Computed values

Crystal; Theory; Remark; Relative energy of the surface-bond-cleaving geometry versus the lowest-lying intact geometry [eV]
a 2-atom Pt cluster on Si(111), with one CH3 on each top Si atom; r2SCAN+rVV10; "this method missed its lab check; reactions weren't searched for, so a lower one may exist"; -2.60
tungsten cluster containing 6 atoms on alpha-cristobalite SiO2(101), single silanol density 4.9 per nm²; r2SCAN+rVV10; "this method missed its lab check; reactions weren't searched for, so a lower one may exist"; -4.19
5-atom W cluster on TiN(111), with a full layer of O in the places of the next N, and H on one O in three; r2SCAN+rVV10; "an idealized termination; this method missed its lab check; reactions weren't searched for, so a lower one may exist"; -2.44